First-principles data

| compound | system | method | remark | result |
|---|---|---|---|---|
| AlN | Hf replacing Al next to Li replacing Al, charge state -1 | r²SCAN | such values missed their lab check | initial-state N 1s binding-energy shift from the perfect crystal (one atom 1.4 Å from the defect's centre) -0.98 eV; initial-state N 1s binding-energy shift from the perfect crystal (one atom 1.9 Å from the defect's centre) -0.88 eV; initial-state N 1s binding-energy shift from the perfect crystal (mean over 2 atoms 2.7 Å from the defect's centre) -0.26 eV; initial-state N 1s binding-energy shift from the perfect crystal (mean over 2 atoms 3.0 Å from the defect's centre) -1.68 eV; initial-state N 1s binding-energy shift from the perfect crystal (one atom 3.4 Å from the defect's centre) -0.02 eV; initial-state N 1s binding-energy shift from the perfect crystal (one atom 4.2 Å from the defect's centre) -0.50 eV |
| beta-Si3N4 | Hf replacing Si next to an O interstitial, charge state -2 | r²SCAN | such values missed their lab check | initial-state N 1s binding-energy shift from the perfect crystal (mean over 2 atoms 3.1 Å from the defect's centre) -1.12 eV; initial-state N 1s binding-energy shift from the perfect crystal (one atom 3.2 Å from the defect's centre) -1.63 eV; initial-state Si 2p binding-energy shift from the perfect crystal (one atom 3.4 Å from the defect's centre) -0.53 eV; initial-state N 1s binding-energy shift from the perfect crystal (one atom 3.6 Å from the defect's centre) -1.03 eV; initial-state N 1s binding-energy shift from the perfect crystal (one atom 5.2 Å from the defect's centre) -2.81 eV; initial-state Si 2p binding-energy shift from the perfect crystal (one atom 6.0 Å from the defect's centre) -1.56 eV |
| GaN | As replacing N next to Ge replacing Ga, charge state +1 | r²SCAN | such values missed their lab check | initial-state N 1s binding-energy shift from the perfect crystal (mean over 3 atoms 2.4 Å from the defect's centre) 0.94 eV |
| hexagonal BN | Al replacing B next to O replacing N, at the experimental lattice parameters, charge state -1 | r²SCAN | such values missed their lab check | initial-state N 1s binding-energy shift from the perfect crystal (mean over 2 atoms 1.9 Å from the defect's centre) -2.01 eV; initial-state N 1s binding-energy shift from the perfect crystal (mean over 2 atoms 2.6 Å from the defect's centre) -0.29 eV; initial-state N 1s binding-energy shift from the perfect crystal (mean over 2 atoms 3.3 Å from the defect's centre) -0.26 eV; initial-state N 1s binding-energy shift from the perfect crystal (one atom 3.4 Å from the defect's centre) -1.45 eV; initial-state N 1s binding-energy shift from the perfect crystal (mean over 2 atoms 3.6 Å from the defect's centre) -1.58 eV |